DFT results

- β-GaS, +1.2% shear strain between [1-100] and [0001]: r2SCAN+D3(BJ) lowest q = 0 optical phonon frequency ν<sub>opt</sub> (minus sign if imaginary) 21.47 cm^-1
- MgLuZn [P-62m]: PBEsol lowest q = 0 optical phonon frequency ν<sub>opt</sub> (minus sign if imaginary) 73.82 cm^-1
- HgCd4STe4 [R3m], -0.8% biaxial strain in the (0001) plane: Stillinger-Weber (force field) lowest q = 0 optical phonon frequency ν<sub>opt</sub> (minus sign if imaginary) 28.96 cm^-1
- CsCo<sub>2</sub>P<sub>2</sub> [I4/mmm, tetragonal], +0.8% uniaxial strain along [001]: PET-OMat-S (machine-learned potential) lowest q = 0 optical phonon frequency ν<sub>opt</sub> (minus sign if imaginary) 62.98 cm^-1
- Hf<sub>2</sub>GeSb<sub>3</sub> [P-4m2, tetragonal]: PET-OMat-S (machine-learned potential) lowest q = 0 optical phonon frequency ν<sub>opt</sub> (minus sign if imaginary) 66.39 cm^-1
- Ru<sub>2</sub>RhAl<sub>3</sub> [Cmmm, orthorhombic], on the lattice of Ru2NiAl3: PBEsol lowest q = 0 optical phonon frequency ν<sub>opt</sub> (minus sign if imaginary) 137.7 cm^-1
- VTe<sub>2</sub> [R3m, rhombohedral], on the lattice of TaTe2: rVV10 lowest q = 0 optical phonon frequency ν<sub>opt</sub> (minus sign if imaginary) 81.09 cm^-1
- Ca3Sc2O6 [I4/mmm]: rigid-ion Morse (force field) lowest q = 0 optical phonon frequency ν<sub>opt</sub> (minus sign if imaginary) -126.6 cm^-1
- HfCr5Ga2 [P-4m2]: PBEsol lowest q = 0 optical phonon frequency ν<sub>opt</sub> (minus sign if imaginary) 119.4 cm^-1
- Be<sub>4</sub>CdTe<sub>5</sub> [I-4m2, tetragonal], +1.6% uniaxial strain along [001], other dimensions held: PBEsol lowest q = 0 optical phonon frequency ν<sub>opt</sub> (minus sign if imaginary) 40.32 cm^-1
- MgHg<sub>4</sub>Se<sub>2</sub>Te<sub>3</sub> [R3m, rhombohedral]: MACE-MPA-0 (machine-learned potential) lowest q = 0 optical phonon frequency ν<sub>opt</sub> (minus sign if imaginary) 17.38 cm^-1
- delafossite AgInO2 [R-3m], +1.2% uniaxial strain along [1-100]: PBEsol lowest q = 0 optical phonon frequency ν<sub>opt</sub> (minus sign if imaginary) 83.97 cm^-1
- MoTaC<sub>2</sub> [P6<sub>3</sub>/mmc, hexagonal]: PBEsol lowest q = 0 optical phonon frequency ν<sub>opt</sub> (minus sign if imaginary) 96.43 cm^-1, e-ph resistivity at 300 K (I ∥ ab) 24.14 μΩ·cm, c-axis ρ<sub>e</sub>-ph at 300 K 55.73 μΩ·cm, EPC constant λ 0.646, electron mean free path λ (300 K) 3.569 nm
- MgO [P3m1], +2.4% shear strain between [1-100] and [11-20]: r2SCAN lowest q = 0 optical phonon frequency ν<sub>opt</sub> (minus sign if imaginary) 85.06 cm^-1, ε<sub>∞</sub> (isotropic average) 2.832, isotropically averaged refractive index n(λ → ∞) 1.683; vs expt.: unstrained MgO (Fm-3m): electronic permittivity = 2.95 (square of refractive index), refractive index = 1.7366 (at 589 nm, isotropic)
- SrAg<sub>2</sub>O<sub>2</sub> [I4<sub>1</sub>/amd, tetragonal]: BEEF-vdW lowest q = 0 optical phonon frequency ν<sub>opt</sub> (minus sign if imaginary) -65.13 cm^-1
- Mg<sub>2</sub>AgInSe<sub>4</sub> [I-42m, tetragonal], +1.5% biaxial strain in the (100) plane: PBEsol lowest q = 0 optical phonon frequency ν<sub>opt</sub> (minus sign if imaginary) 43.62 cm^-1
- In<sub>3</sub>AlP<sub>2</sub>As<sub>2</sub> [P3m1, trigonal], -3% uniaxial strain along [1-100]: GFN1-xTB (tight binding) lowest q = 0 optical phonon frequency ν<sub>opt</sub> (minus sign if imaginary) 16.22 cm^-1
- Sc<sub>2</sub>RuNi [P4/mmm, tetragonal]: PBEsol lowest q = 0 optical phonon frequency ν<sub>opt</sub> (minus sign if imaginary) 143.7 cm^-1, e-ph resistivity at 300 K (I ∥ ab) 8.494 μΩ·cm, c-axis ρ<sub>e</sub>-ph at 300 K 4.594 μΩ·cm, EPC constant λ 0.112, electron mean free path λ (300 K) 25.64 nm
- Nb3Au [Pm-3n], -1.5% biaxial strain in the (111) plane: HSE06 lowest q = 0 optical phonon frequency ν<sub>opt</sub> (minus sign if imaginary) 71.34 cm^-1
- POFCl2 [P21/c], at 2 GPa: MACE-MPA-0+D3(BJ) (machine-learned potential) lowest q = 0 optical phonon frequency ν<sub>opt</sub> (minus sign if imaginary) 44.64 cm^-1
- Co<sub>4</sub>PtNi [P6/mmm, hexagonal]: r2SCAN lowest q = 0 optical phonon frequency ν<sub>opt</sub> (minus sign if imaginary) -71.50 cm^-1
- CaZrO3 [R-3]: PBEsol lowest q = 0 optical phonon frequency ν<sub>opt</sub> (minus sign if imaginary) 159.4 cm^-1, ε<sub>∞</sub> (isotropic average) 4.143, isotropically averaged refractive index n(λ → ∞) 2.035, signed birefringence (n<sub>ε</sub> − n<sub>ω</sub>) -0.141; vs expt.: CaZrO3 (orthorhombic perovskite, Pnma): refractive index = 2.06 (at 589 nm, greatest principal value)
- Hf<sub>2</sub>AgIn [P4/mmm, tetragonal]: HISS lowest q = 0 optical phonon frequency ν<sub>opt</sub> (minus sign if imaginary) 79.32 cm^-1
- ZrAu<sub>2</sub>Al [P6<sub>3</sub>/mmc, hexagonal]: EAM (force field) lowest q = 0 optical phonon frequency ν<sub>opt</sub> (minus sign if imaginary) 39.93 cm^-1